First-principles data

Within r²SCAN, Hf$_{5}$CN$_{4}$ (R-3m) is found to have a shear modulus of 174 GPa, a Young's modulus E of 431 GPa, a Poisson's ratio of 0.24, a crystal density of 13.5 g/cm^3, an incompressibility K of 273 GPa and an A$_{U}$ of 0.25.

Cd(NO3)(OH) (#14) was studied in r²SCAN shifted to the HSE06 gap, where its optical absorption edge at 1 μm⁻¹ (direct transitions only) equals 5.26 eV, its theoretical absorption edge offset above E$_{g}$ equals 0.13 eV, its optical absorption edge at 10 μm⁻¹ (direct transitions only) equals 5.95 eV, its direct optical absorption coefficient α at λ = 589 nm equals 0.00 per μm and its limiting efficiency of a 0.5-micrometre-thick solar cell based on the direct absorption spectrum equals 0.0 %.

Within r²SCAN, GaAuS$_{2}$ (Cc) is found to have a shear modulus of 18.5 GPa, a Young's modulus E of 46.4 GPa, a Poisson's ratio of 0.26, a crystal density of 6.26 g/cm^3, an incompressibility K of 28.5 GPa and an A$_{U}$ of 2.0.

PuCaO$_{2}$I (P2$_{1}$/m) was studied in r²SCAN, where its K/G equals 2.53, its longitudinal wave speed c$_{L}$ equals 3.21 km/s, its transverse wave speed c$_{T}$ equals 1.63 km/s, its Debye sound velocity v$_{D}$ equals 1.83 km/s, its Debye temperature T$_{D}$ equals 191 K and its minimum lattice thermal conductivity κ$_{min}$ equals 0.44 W m⁻¹ K⁻¹.

Within r²SCAN, Zr3NiIrPdAl3 (P-6) is found to have a shear modulus of 68.5 GPa, a Young's modulus E of 179 GPa, a Poisson's ratio of 0.31, a crystal density of 7.74 g/cm^3, an incompressibility K of 155 GPa and an A$_{U}$ of 0.90.

Within r²SCAN, ordered Hf$_{0.5}$Ti$_{0.5}$Si (P2$_{1}$/m) is found to have a real part of the relative permittivity at 633 nm of 1.5 and an imaginary part of the dielectric function at 633 nm of 18.

Within r²SCAN shifted to the HSE06 gap, VO(AsO4) (Pnma) is found to have a n$_{∞}$ of 2.03, a high-frequency dielectric constant of 4.12, an optical constant n at 589 nm of 2.11, an optical anisotropy Δn in the long-wavelength limit of 0.050, a Δn at 589 nm of 0.056 and an Abbe value of 18.

PuAg$_{2}$Rb$_{3}$Cl$_{9}$ (C2/m) was studied in r²SCAN+U, where its principal component of the electric field gradient at the silver site equals 1.00 ×10²¹ V/m² and its η of the EFG at Ag equals 0.32.

CaMgZnGa2 (I-4m2) was studied in r²SCAN, where its bare intraband plasma frequency ħω_p equals 5.59 eV, its minimum unscreened plasma energy over polarizations equals 5.53 eV, its ħω of the lowest plasmon equals 12.59 eV, its solar-weighted absorptance of an optically thick sample equals 40 %, its visible light transmittance of a 10 nm film equals 20 % and its spectral width of the hyperbolic regime equals 0.00 eV.

ThCaTl$_{2}$Te$_{4}$ (P2/m) was studied in r²SCAN+rVV10, where its hole effective mass at 5° from the normal to the ab plane equals 0.23 mₑ, its b-axis hole effective mass equals 0.42 mₑ and its hole effective mass m$_{h}$* at 5° from [100] equals 0.43 mₑ.

C$_{2}$H$_{12}$N$_{6}$O$_{6}$S$_{2}$Zn (Fdd2) was studied in r²SCAN+rVV10, where its bulk elastic modulus equals 31 GPa.

V$_{5}$Pr$_{4}$Si$_{4}$O$_{22}$ (P-1) was studied in r²SCAN+U, where its electron density-of-states effective mass equals 2.2 mₑ, its effective DOS N$_{c}$ (T = 300 K) equals 8.3e+19 cm^-3, its energy offset of the next same-spin conduction band equals 0.21 eV, its separation between E$_{c}$↑ and E$_{c}$↓ equals 0.75 eV, its effective mass of a hole (m*$_{h}$) equals 2.7 mₑ and its hole DOS effective mass equals 4.3 mₑ.

BiMgO3 (R3) was studied in r²SCAN, where its 11 component of the elastic stiffness tensor in Voigt notation equals 217 GPa, its 12 component of the elastic stiffness tensor in Voigt notation equals 104 GPa, its 13 component of the elastic stiffness tensor in Voigt notation equals 71.2 GPa, its 33 component of the elastic stiffness tensor in Voigt notation equals 187 GPa, its 44 component of the elastic stiffness tensor in Voigt notation equals 59.4 GPa and its 14 component of the elastic stiffness tensor in Voigt notation equals 5.4 GPa.

SnGa$_{14}$Zn (P4/mmm) was studied in r²SCAN, where its average Bader charge of Zn equals 0.09 e, its average Bader charge of Ga equals -0.01 e and its average Bader charge of Sn equals 0.06 e.

Within r²SCAN+rVV10, Hg$_{2}$CsBr$_{4}$ (P1) is found to have an E$_{hull}$ of 54 meV per atom, a cohesion energy of 2.10 eV atom⁻¹, a crystal density of 5.51 g/cm^3 and an E$_{form}$ (SOC) of -0.931 eV atom⁻¹.

Within r²SCAN, Lu$_{2}$Ba$_{2}$O$_{5}$ (Ima2) is found to have an electron band mass of 0.56 mₑ.